Calculated properties

| crystal | case | method | remark | result |
|---|---|---|---|---|
| amorphous Al2O3 film surface with an areal OH density of 7.2/nm² | reaction [C4H9O3P]H* + MoCl5 → [C4H9O3P]MoCl4* + HCl at a full inhibitor layer of butylphosphonic acid (bound by BuPO3H2 + OH* → PC4H10O3* + H2O; 5.4 per nm²), 10 Pa gas pressure, 1.11 nm² cell | transition-state theory on HSE06-D3(BJ)//r2SCAN+rVV10 | not checked against measurements; from a constrained structure, not a true saddle; one patch of a glass that a learned potential made; the reference layer relaxed to a lower form; the slab has a lower form; the true top may be higher; with estimated vibrations | Arrhenius activation energy at 400 °C, relative to the adsorbed state 1.78 eV; decadic logarithm of the rate coefficient in s⁻¹ for reaction out of the adsorbed state at 400 °C -3.0; log10 of the reaction probability per impingement at T = 400 °C -16.0 |
| hexagonal lanthanum oxide | O self-interstitial (O(i)), charge 0, on the O site with 6 La at 2.73 Å, atom: O with 1 O at 1.46 Å and 4 La at 2.45 to 3.14 Å, part of the defect | PBEsol ΔSCF on r2SCAN geometries | such values missed their lab check | O 1s core-level binding energy shift relative to the average over O sites in the perfect crystal 2.63 eV |
| amorphous In-Ga-O with In:Ga = 3:1 | hydroxyl's H at interstitial H (charge -1; with two electrons trapped on metals) | LAK on r2SCAN geometries | such values missed their lab check, which had only other elements; a learned potential made the glass; most sites may ionize in a larger cell; some sites aren't minima in HSE06; some sites include a lasting rearrangement of the glass; most sites are probably less stable than at charge +1 | ²H quadrupole coupling e²qQ/h (C_Q), average magnitude over 15 sites 0.241 MHz; ²H C_Q magnitude (min. of 15 sites) 0.091 MHz; maximum magnitude of the ²H quadrupolar coupling constant C_Q over 15 sites 0.301 MHz; standard deviation (1σ) of the magnitude of the ²H quadrupolar coupling constant C_Q over 15 sites 0.058 MHz; size of the quadrupole coupling C_Q of ²H (mean over the 6 sites where its O is bonded to 2 In) 0.265 MHz; size of the quadrupole coupling C_Q of ²H (mean over the 5 sites where its O is bonded to 3 In) 0.194 MHz |
| O-covered Cu(100) at a coverage of 15.8 O atoms/nm², starting from the clean surface | reaction H2O(g) → O(surface) + H2(g), simulation cell with a 1.01 nm² cross-section parallel to the surface | r2SCAN+rVV10 | this method missed its lab check; a rebuilt layer, which a real surface needn't reach; r2SCAN+rVV10's magnetism here may be an artefact | mean energy change of the reaction on going from zero to this coverage 0.89 eV |
| gaseous MnF2⁻ | quintet, anion of: manganese difluoride | ωB97M-V//ωB97X-D3(BJ) | - | septet electronic energy relative to the quintet 0.62 eV |
| As–Cs pair (neutral atoms, isolated) | lowest electronic state found, unrestricted calculation | scalar-relativistic r2SCAN | - | difference between the numbers of majority- and minority-spin electrons at 2.4 Å 0.00; difference between the numbers of majority- and minority-spin electrons at 2.6 Å 2; difference between the numbers of majority- and minority-spin electrons at 2.8 Å 2 |
| MFM capacitor of tetragonal (P4mm) PbTiO3 (001) with its TiN(001) top and bottom electrodes shorted | 16 cation planes thick, ending in TiO2 below and PbO above, rock-salt TiN strained to fit the film, abrupt single-domain model, polarized toward the top interface, planes counted from the interface that the polarization points away from | r2SCAN+rVV10 | not checked against measurements; the electrode is strained by up to 8.1% | cation ⟨q_Bader⟩ in cation layer 1 2.25 e; cation ⟨q_Bader⟩ in cation layer 2 1.43 e; cation ⟨q_Bader⟩ in cation layer 3 2.28 e; cation ⟨q_Bader⟩ in cation layer 4 1.42 e; cation ⟨q_Bader⟩ in cation layer 5 2.28 e; cation ⟨q_Bader⟩ in cation layer 6 1.43 e |
| formation of [Fe(OH)(H2O)5]⁺ by H⁺-coupled single-electron reduction of [Fe(OH)2(H2O)4]⁺ in water | - | LC-ωPBE-D3(BJ)/SMD//B3LYP-D4 with no outer waters | the same calculation in ωB97M-V/SMD missed its lab check; the method's mean absolute error on like measurements is 0.44 V | standard-state reduction potential referenced to SHE 1.14 V |